First-principles data

optB88-vdW//r²SCAN+rVV10 gives the reaction HfCpCl3 → C5H4Cl3Hf* + H* (by C-H scission, with the H going to the surface's N; HfCpCl3 = trichloro(cyclopentadienyl)hafnium) on bare cubic TaN(100), distorted (1.54 nm² cell) (remark: not checked against measurements; a structure isn't fully relaxed; its electronic state is in doubt; the ideal slab's distortion is peculiar to this cell) a reaction energy (from the separated reactants to the adsorbed products, with the surface annealed) of -2.62 eV.
transition-state theory on rev-vdW-DF2//r²SCAN+rVV10 predicts that HfCl4 adsorbed on a full inhibitor layer of trimethoxy(propyl)silane (bound by Si(nPr)(OMe)3 + H* → SiC5H13O2* + CH4O; 2.0 per nm²), less one molecule per cell, on amorphous WO3 with 4.1 OH per nm² (a model of tungsten's native oxide) (1.46 nm² cell, gas at 10 Pa) (remark: not checked against measurements; one patch of a glass that a learned potential made; with estimated vibrations) has a log10 of the equilibrium fractional coverage by the intact molecule, ignoring reactions (250 °C) of -1.1.
r²SCAN+rVV10 gives the reaction Hf(NMe2)4 → Hf(NMe2)3* + NMe2* (Hf(NMe2)4 = tetrakis(dimethylamido)hafnium) at a full inhibitor layer of tris(dimethylamino)(methyl)silane (bound by SiMe(NMe2)3 → SiC5H15N2* + C2H6N*; 1.3 per nm²) on clean W(110) (1.48 nm² supercell) (remark: the inhibitors move aside, over an unknown barrier) a reacting Hf-N distance at the transition state of 2.71 Å and a reacting N-W distance at the transition state of 2.21 Å.
transition-state theory on rev-vdW-DF2//r²SCAN+rVV10 predicts that the reaction Ru(tmm)(CO)3 → Ru(tmm)(CO)2* + CO* (Ru(tmm)(CO)3 = tricarbonyl(trimethylenemethane)ruthenium) at a full inhibitor layer of octylphosphonic acid (bound by OctPO3H2 → PC8H18O3* + ½ H2; 5.4 per nm²) on clean Cu(111) (1.48 nm² periodic slab, gas held at 10 Pa) (remark: not checked against measurements; a surface atom is drawn up, over an unknown barrier; from a constrained structure, not a true saddle; the final products' energy is unknown; the inhibitors move aside, over an unknown barrier; with estimated vibrations) has a log10 of the net rate per site in s⁻¹, ignoring competing reactions (150 °C) of -78.7, a log10 of the net rate per site in s⁻¹, ignoring competing reactions (250 °C) of -63.9 and a log10 of the net rate per site in s⁻¹, ignoring competing reactions (350 °C) of -53.8.